Calculations on the etch step (*O)3Si(SH) + HCl(g) → (*O)3SiCl + H2S(g) (HCl replacing SH) on α-cristobalite SiO2(101) with 4.9 single silanols per nm² (1.63 nm² cell) with HSE06-D3(BJ)//r2SCAN+rVV10 with a CCSD(T) cluster correction (remark: r2SCAN+rVV10 missed its lab check on barriers; a higher saddle may lie on the way; a lower path may exist; the saddle covers only a later part of the step) yield an activation energy from the adsorbed state of 1.51 eV and a ΔE$_{overall}$ (maximum of later-state minus earlier-state energy, incl. desorption) of 1.51 eV.
Calculations on the etch step (*Ge)GeF3 + HCl(g) → *GeH + GeClF3(g) (HCl breaking the last Ge-Ge back bond; once the site has reacted with 2 F2) on (111) surface of germanium with one F atop every top-layer Ge atom (cell area 1.25 nm²) with RPBE//r2SCAN+rVV10 (remark: r2SCAN+rVV10 missed its lab check on barriers; an adsorbed atom starts beneath the surface; other bonds change too) yield an activation energy from the adsorbed state of 1.98 eV, a transition-state energy relative to the separated reactants of 2.29 eV, a reverse reaction barrier with the products still adsorbed of 2.01 eV and a max_(i<j) (E$_{j}$ − E$_{i}$) along the reaction path, including desorption of 2.29 eV.